r2SCAN+rVV10 predicts that the carbon interstitial (C_i) in wurtzite cadmium telluride has a volume that one added C atom takes up of -9.5 Å³ and a change of the cell's net moment with one C atom added of 0.00 μB.
r2SCAN meta-GGA predicts that interstitial C in MoZn7 [Fm-3m] has a volume that one added C atom takes up of 9.6 Å³ and a change of the cell's net moment with one C atom added of 0.00 μB.